Computed values

Cd2Ge2As3P [C2, no. 5], Ge-on-Cd antisite | r²SCAN+rVV10 with HSE06 band edges (remark: further charges may be stable) | ZPL position for hole capture by a center of charge +1: 0.54 eV | Franck–Condon relaxation energy on hole trapping by the +1 charge state: 0.24 eV | ⟨ħω⟩ (h⁺ capture, initial q = +1): 23 meV | lower bound on the Huang–Rhys factor S for hole capture in charge state +1: 10.6 | crossing-point barrier for nonradiative multiphonon hole capture by the center in charge state +1: 0.09 eV | peak photon energy emitted if hole capture by the +1 charge state is radiative: 0.29 eV
Bi3In5S12 [C2/m, no. 12], F incorporated on the S sublattice, Wyckoff position 4i (0.19, 0, 0.35) | HSE06 | E(0/+) - E_VBM: 2.09 eV | E_CBM - E(0/+): 0.00 eV
Sr2MgGe2O7 [P-421m], (001) surface, ending in 2 Sr over 2 O | r2SCAN | outward relaxation of surface Sr atoms relative to the slab center: -0.43 Å
alpha-Ta5Si3 [I4/mcm], neutral Si vacancy, site 4a at 0 0 0.25, Si-rich | r2SCAN | defect formation energy (no ionic relaxation): 3.35 eV | net magnetic moment change Δμ: 0.0 Bohr magnetons
Ba9Nb10O30 [P-1], (100) surface, ending in half a plane of O over Ba2Nb2O2, 4 O, Ba2Nb2O2, 4 O, Ba2Nb2O2, 4 O and Ba2Nb2O2 | r2SCAN | work function φ: 2.59 eV
orthorhombic Ca2Si, (101) facet, outermost layer CaSi, subsurface Ca | r2SCAN | outward relaxation of surface Ca atoms relative to the slab center: 0.14 Å | outward relaxation of surface Si atoms relative to the slab center: -0.25 Å
C, Ge migration by the interstitial mechanism, diamond-cubic, charge 0, unpaired electrons: 2 | RPA+ on HSE06's orbitals (remark: If the spin changes on the way, to 0 unpaired electrons, the barrier in r2SCAN could be as low as 7.22 eV, or lower if opposite spins part; If the spin changes on the way, to 0 unpaired electrons, the barrier in HSE06 could be as low as 7.20 eV, or lower if opposite spins part; The program warned of lost_moment) | migration energy E_m for 3D transport: 7.93 eV
PbBi2Se2S2 [R-3m] | HSE06 | calculated monolayer band gap: 1.43 eV